Calculated properties

| Compound | Space group | System | Method | Remark | Result |
|---|---|---|---|---|---|
| NH2/NH-terminated β-Si3N4(0001) (6.0 and 6.0 nm⁻², respectively) | - | reaction N-H* + SiH3Me → N-SiH2Me* + H2 (first ligand exchange), 1.50 nm² cell | HSE06-D3(BJ)//r2SCAN+rVV10 with a ωB97M-V cluster correction | not checked against measurements | adsorption energy before reaction (negative if bound) -0.33 eV; reaction energy (from the separated reactants to the separated products) -0.75 eV; reaction energy (from the separated reactants to the adsorbed products, before desorption) -0.78 eV; desorption energy of the gaseous product 0.03 eV |
| Al(CH3)2 adsorbed on the CH3-precovered (5.3 nm⁻²), Al/Ni-terminated NiAl(110) surface | - | 0.94 nm² cell | RPBE//rev-vdW-DF2 | the same calculation in rev-vdW-DF2 missed its lab check on clean surfaces | formation energy (against Al(s), CH4(g) and H2(g)) 1.01 eV; change in adsorption energy from the clean surface (positive if weaker) 0.19 eV |
| (101) surface of α-cristobalite SiO2 with 4.9 Q³ silanols/nm² | - | band of the O-H stretch of OH bonded to Si (2 modes per cell) at the reacting site before the step O-SiMe3* + [AlMe2(OiPr)]2 → O-Al2Me3(OiPr)2* + SiMe4 (earlier: SiMe3(NMe2) binds at O-H and loses NMe2 as HNMe2), 1.6 nm² cell | DFT-PBEsol | not checked against measurements; rough, from few k-points | infrared intensity (per cell, summed over both in-plane directions) 580 km/mol |
| amorphous InGaZnO4 generated with a cooling rate of 3 K/ps | - | O atom (neighbours Ga at 1.88 Å (which has 4 O), Ga at 2.03 Å (5 O), In at 2.12 Å (5 O); 2.09 Å from the defect) at an O vacancy (charge +2; the missing O was bonded to 1 In, 1 Ga and 2 Zn; nearest metals Ga at 1.9 Å, In at 2.1 Å, Zn at 2.5 Å, Zn at 2.5 Å and In at 3.7 Å), 1 eV broadening, energy scale calibrated to ZnO's measured peak | LAK with a full core hole on r2SCAN geometries | such values missed their lab check; a learned potential made the glass | onset of the O K-edge absorption (where the cross-section reaches 0.25 Mb) 531.66 eV; centroid of the O K-edge absorption (over 528 to 548 eV) 538.71 eV; peak energy of the O K-edge absorption (1st of 2 peaks) 533.6 eV; peak energy of the O K-edge absorption (2nd of 2 peaks) 543.1 eV |
| substitutionally Zr-doped MgZnO2 (Pmc21, 6.25% of Mg sites, 1.3×10²¹ cm⁻³) | - | ordered alloy, periodic array of neutral dopants, at the undoped r2SCAN lattice, no spin-orbit coupling | LAK on r2SCAN geometries | the same calculation in HSE06 missed its lab check | Fermi level above the valence band edge 4.335 eV; rise of the absorption edge 1.507 eV; optical effective mass of the electrons 0.613 m_e; unscreened plasma energy 2.44 eV |
| orthorhombic NiSi | Pnma, no. 62 | O bound to the Si vacancy, O next to 1 Si and 3 Ni | DFT (r2SCAN) | - | shortest O-Si distance 1.73 Å; shortest O-Ni distance 1.98 Å; distance of O from the nearest ideal Si site (a vacated one) 1.44 Å |
| reaction Ti(CH3)2Cp2* + H* → Ti(CH3)Cp2* + CH4* on Si/Ti-terminated C54-TiSi2(131) (axes a < b < c) | - | - | harmonic transition-state theory on RPBE//rev-vdW-DF2 | an adsorbate's ring lies on the surface, and has nearly left its metal; only an estimate, as no saddle converged | log10 of the backward rate constant in s⁻¹ (300 °C, per site at unit coverages) 1.3 |
| gas-phase dissociative ionization e⁻ + Ga(NMe2)2 → Ga(NMe2) + NMe2⁺ (rearranged) + 2 e⁻ | - | - | PBE0-D3(BJ)//ωB97X-D3(BJ) | not checked against measurements | thermochemical threshold energy at 0 K 6.89 eV |
| single Co adatom on Cu(111) with 0.25 ML Zn substituted into the top layer | - | - | RPBE | not checked against measurements; the added element's arrangement is assumed | hopping diffusion barrier in the easiest direction 0.208 eV |
| amorphous phase of In-Ga-Zn-O with 2:1:3 cation stoichiometry | - | O atom (bonded to 4 In; 2.84 Å from the defect) at an O vacancy holding one H (charge +1; as H on metal; the missing O was bonded to 1 In, 1 Ga and 1 Zn; nearest metals Zn at 1.9 Å, In at 2.2 Å, In at 3.0 Å, Zn at 3.1 Å and Zn at 3.1 Å) | LAK on r2SCAN geometries | such values missed their lab check; a learned potential made the glass; includes a lasting rearrangement of the glass | quadrupole coupling C_Q of ¹⁷O 2.20 MHz |
| the reaction HCOOH* → HCOO* + H* on Mo(110) precovered with 2.3 acac per nm² | - | 1.75 nm² cell, acac: acetylacetonate | optB88-vdW//rev-vdW-DF2 | the same calculation in rev-vdW-DF2 missed its lab check on clean surfaces' barriers; the layer has a lower arrangement that the search missed | activation barrier from the adsorbed reactant 0.62 eV; reverse activation barrier from the separately adsorbed products 1.50 eV |
| Si30C10O55H30 supercell representing OSG (SiCOH) with 1 terminal methyl per 3 Si | - | reaction Si-O + CH3OH → Si-OCH3 + H-O of one molecule with one Si-O bond, at one 1.63 Å bond picked for a low transition state, with the attacked Si bonded to 4 O, and the leaving O to 2 Si at an angle of 126° to the bond | PBE0-D3(BJ) on r2SCAN+rVV10 geometries | barely checked against measurements; the glass is a bond-switching model; probably about 0.2 eV too low, to judge by coupled cluster on molecules | transition-state energy (relative to the free gas and the empty glass) 0.33 eV; activation barrier (from the molecule's lowest state beside the bond) 0.91 eV |
| bare Ru(0001) | - | Si atom (bonded to 4 Br) of intact adsorbed SiBr4, coverage 0.99 per nm² | RPBE ΔSCF on r2SCAN+rVV10 geometries | not checked against measurements; at best metastable, as a reacted form is lower | core-level Si 2p3/2 binding-energy shift (relative to Si bonded to 4 Br in gaseous SiBr4, after adding the adsorbate-free surface's work function) -2.90 eV |
| amorphous phase of In-Ga-Zn-O with 1:3:6 cation stoichiometry | - | Zn atom (bonded to 4 O at 1.91 to 2.06 Å), defect-free, quenched sample 8 | LAK on r2SCAN geometries | such values missed their lab check; a learned potential made the glass | quadrupole coupling C_Q of ⁶⁷Zn -22.2 MHz |
| Ga vacancy holding 2 added H near the Al2SiO5-on-GaN(0001) interface | - | 3.5 Å into the GaN from interface 1, the Ga face, (0001), of GaN against Al2SiO5 | HISS | one site in one model; includes a wider rearrangement of the stack; an unsure charge correction; the same calculation in HSE06 missed its lab check | transition level above valence band of GaN (+5/+4) 0.41 eV; transition level above valence band of GaN (+4/+3) 1.05 eV; transition level above valence band of GaN (+3/0) 1.69 eV; transition level above valence band of GaN (+3/-1) 1.71 eV |
| polar orthorhombic (Pca21) ZrO2 with Nd on 6.25% of the cation sites and compensating vacancies on 1.56% of the O sites | - | (001) film at -2% biaxial strain, one quasi-random Zr30Nd2O63 cell, uniform polarization reversal with oxygen crossing the cation planes, through Pbcm | r2SCAN+rVV10 | 4f levels left out | volume per cation site (at the transition state) 33.25 Å³; calculated band gap (at the transition state) 3.73 eV |
| short-circuited NiAl(001)/wz-Zn0.67Mg0.33O(0001)/NiAl(001) heterostructure with each electrode terminated by its Ni plane | - | 8 cation planes thick, ordered alloy with zigzag chains of the rarer cation, CsCl-type NiAl strained to fit the film, abrupt single-domain model | r2SCAN+rVV10 | this method missed its lab check; a band edge is near the Fermi level in r2SCAN+rVV10, so carriers may spill into the film; includes any change in the interface's bonding | change in the electron barrier on polarization switching (pointing away from the electrode minus toward it) -0.45 eV; effective screening length -0.023 Å |
| the reaction HCOOH* → HCO* + OH* on Rh(111) precovered with 1.9 (EtCp) per nm² | - | 1.57 nm² cell | RPBE//rev-vdW-DF2 | any barrier to entering the layer is left out | energy of the transition state relative to the gas-phase reactant 0.55 eV |
| amorphous phase of In-Ga-Zn-O with 1:4:1 cation stoichiometry | - | Ga atom (with a share of the trapped electrons; neighbours O at 1.87, 1.93 and 2.01 Å; nearest metal In at 2.56 Å; 3.28 Å from the defect) at interstitial H (charge -1; as a hydroxyl; nearest metals In at 2.4 Å, Ga at 2.5 Å, Ga at 2.7 Å, In at 2.8 Å and In at 2.8 Å) | DFT (r2SCAN) | not checked against measurements; a learned potential made the glass; metals trap two of the electrons, and in HSE06 such forms are almost never as stable as charge +1; includes a lasting rearrangement of the glass; without the cell's charged background, about 0.2 eV higher per unit of positive charge; with the core hole its sign may differ | initial-state Ga 1s binding-energy shift (relative to its element's mean in the defect-free film) 0.04 eV; initial-state Ga 1s binding-energy shift (relative to the same atom without the defect) 0.15 eV |
| amorphous GaZnO_x (Ga/Zn = 1/2) | - | O atom (bonded to 2 Ga and 2 Zn; to 2 Ga and 1 Zn without the defect; 3.79 Å from the defect) at an O vacancy (charge +2; the missing O was bonded to 2 Ga and 1 Zn; nearest metals Zn at 2.8 Å, Ga at 2.9 Å, Ga at 3.0 Å, Zn at 3.0 Å and Ga at 3.3 Å) | HSE06 on r2SCAN geometries | such values missed their lab check; a learned potential made the glass; includes a lasting rearrangement of the glass | quadrupole coupling C_Q of ¹⁷O 3.39 MHz |
| Dy2O3 | Ia-3 | interstitial Ni | DFT (r2SCAN) | a lower state may be missing; 4f moments left out | local moment on the Ni atom (charge +2, in its PAW sphere) 1.52 μB; local moment on the Ni atom (charge +1, in its PAW sphere) 0.87 μB |
| amorphous InZnO_x (In/Zn = 1/5) | - | In atom (bonded to 5 O; 3.17 Å from the defect) at interstitial H (charge -1; as a hydroxyl; nearest metals Zn at 2.4 Å, Zn at 2.5 Å, Zn at 2.7 Å, Zn at 2.8 Å and In at 2.8 Å) | DFT (r2SCAN) | such values missed their lab check, which had only other elements; a learned potential made the glass; it may ionize in a larger cell; metals trap two of the electrons, and in HSE06 such forms are almost never as stable as charge +1; includes a lasting rearrangement of the glass | quadrupole coupling C_Q of ¹¹⁵In -217 MHz; field-gradient asymmetry η 0.52 |
| polar orthorhombic (Pca21) Hf0.25Zr0.75O2 with Mg on 3.12% of the cation sites and compensating vacancies on 1.56% of the O sites | - | stress-free, one quasi-random Zr24Hf7MgO63 cell, single domain, axis 1 the long one and 3 along the polarization as counted from fluorite | r2SCAN+rVV10 | not checked against measurements | piezoelectric constant d33 -2.1 pm/V; piezoelectric constant d31 -2.3 pm/V; piezoelectric constant d32 -3.0 pm/V; piezoelectric constant d15 -2.8 pm/V; piezoelectric constant d24 8.3 pm/V; piezoelectric constant d33,f of a clamped film (along c) -3.74 pm/V |
| amorphous HfO2 (6.7 F nm⁻²) | - | ligand transfer F* + Sn(acac)2 → acac* + SnF(acac), which hands acac to a top Hf atom (originally bonded to 5 F and 1 O), 1.19 nm² cell | RPBE//r2SCAN+rVV10 | not checked against measurements; one patch of a glass that a learned potential made; the surface is metastable, as it has a lower form | energy of the most strongly bound state found (relative to the separated reactants) -0.41 eV; reaction energy (from the most strongly bound state found to the separated products) -0.01 eV |
| amorphous In-Ga-Zn oxide (In:Ga:Zn = 1:1:2) | - | Zn atom (bonded to 4 O; 2.57 Å from the defect) at interstitial H (charge -1; as H on metal; nearest metals Ga at 1.6 Å, In at 2.2 Å, Zn at 2.6 Å, Zn at 2.7 Å and Ga at 3.6 Å) | HSE06 on r2SCAN geometries | such values missed their lab check; a learned potential made the glass; usually not the lowest form at this charge; includes a lasting rearrangement of the glass | quadrupole coupling C_Q of ⁶⁷Zn -27.2 MHz |
| the reaction IrCl(CO)3* → IrCl(CO)2* + CO* on Ir(111) precovered with 7.8 Si per nm² | - | 1.03 nm² cell | harmonic transition-state theory on r2SCAN+rVV10//rev-vdW-DF2 | the same calculation in rev-vdW-DF2 missed its lab check on clean surfaces' barriers; a bond is so stretched that an adsorbate may be little more than its pieces; it may split as it lands; the barrier may be far too high, as the path may not begin at the reactant's lowest pose; only an estimate, as no saddle converged; may be too fast, as any rise to the separated fragments isn't counted | log10 of the forward rate constant in s⁻¹ (200 °C) 6.2; log10 of the forward rate constant in s⁻¹ (300 °C) 7.4; log10 of the forward rate constant in s⁻¹ (400 °C) 8.2 |
| third transition state (TS3) in the aqueous cleavage of the Si-N bond of SiF3-NHBH2, a cluster model of SiBN, by F⁻ | - | 3 further explicit waters, etchant at 1 mol/L, associative path; at this point: Si-N breaks and 3 H transfers | B3LYP-D4/C-PCM | - | Si-N distance (bond to the leaving group) 1.921 Å; magnitude of the imaginary frequency 547 cm-1 |
| 2H-WSe2 | - | defect pair of substitutional N on the Se site and substitutional N on the Se site, 2H polytype, at the measured lattice, charge 0, Cs symmetry, local vibrational mode: the highest of 8, shared by the defect's N and N | hybrid DFT (HSE06) | - | harmonic wavenumber 617 cm-1 |
| HfZrO4 | Pc, no. 7 | defect pair of substitutional Sc on the Hf site and an O vacancy, on the O site with 2 Hf + 1 Zr neighbours at a mean 2.11 Å, net spin 1 μB at charge -2 and 0 μB at charge -3, in a metastable form at charge -2 | hybrid DFT (HSE06) | the pair isn't bound at some charges | transition level above valence band (-2/-3) 5.14 eV; transition level below conduction band (-2/-3) 0.48 eV |
| pristine AlN(10-10) | - | etch step SOCl2(g) → Cl (on 1 Al) + SOCl (on 1 Al and 1 N), with the surface's Al-N formed, and Al-N parted (SOCl2 breaking its S-Cl bond), 0.93 nm² cell | r2SCAN+rVV10 | a lower product lies off this path; crowded by its periodic images | zero-point correction to the reaction energy (from the separated reactants to the product) 0.03 eV |
| ZnF2(110) with an extra ZnF2 formula unit | - | ligand transfer F* + TiCl4 → Cl* + TiFCl3, which hands Cl to the added Zn atom (originally bonded to 5 F), 1.65 nm² cell | ωB97M-V//r2SCAN+rVV10 | not checked against measurements; the product has a lower form | reaction energy (from the most strongly bound state found to the separated products) 1.56 eV |
| clean TiN(100) surface | - | C atom (bonded to 3 H and C; one of 4 alike) of intact adsorbed Hf(NEtMe)4, coverage 0.56 per nm² | RPBE ΔSCF on r2SCAN+rVV10 geometries | its lab check passed, but had no case like this; the hole is probably overscreened in this small cell; a charge-transfer final state, so the main line may lie higher | core-level C 1s binding energy (from the Fermi level, calibrated to one measured line) 286.19 eV |